At the harmonic transition-state theory on optB88-vdW//rev-vdW-DF2 level, the reaction Ru(PhEt)(chd)* → Ru(cyclo[C(CH2CH2)CHCHCHCHCH])(chd)* + H* on Ru(10-15) precovered with 5.9 O per nm² (1.69 nm² cell, PhEt: ethylbenzene, chd: 1,3-cyclohexadiene) (remark: the same calculation in rev-vdW-DF2 missed its lab check on clean surfaces' barriers; the layer rearranges into a higher form than its reference, and a lower one may exist; the search may have missed a lower arrangement of the layer; may be too fast, as any rise to the separated fragments isn't counted) shows a log10 of the unblocked reaction probability per gas-surface encounter at 300 °C (no blocking by the layer) of 0.0. At the harmonic transition-state theory on optB88-vdW//rev-vdW-DF2 level, Si2H6(ads) → SiH3SiH2(ads) + H(ads) on acetylacetonate-covered Mo(110) (2.3 ligands/nm²) (1.75 nm² cell, acac: acetylacetonate) (remark: the same calculation in rev-vdW-DF2 missed its lab check on clean surfaces' barriers; the layer has a lower arrangement that the search missed; further bonds break past the saddle) shows a log10 of the unblocked reaction probability per gas-surface encounter at 300 °C (no blocking by the layer) of 0.0. According to harmonic transition-state theory on optB88-vdW//rev-vdW-DF2, the reaction HCOOH* → HCO* + OH* on Rh(211) precovered with 1.7 hfac per nm² (1.78 nm² cell, hfac: hexafluoroacetylacetonate) (remark: the same calculation in rev-vdW-DF2 missed its lab check on clean surfaces' barriers; the layer has a lower arrangement that the search missed; the search may have missed a lower arrangement of the layer; any barrier to entering the layer is left out) has a log10 of the unblocked reaction probability per gas-surface encounter at 300 °C (no blocking by the layer) of -0.6.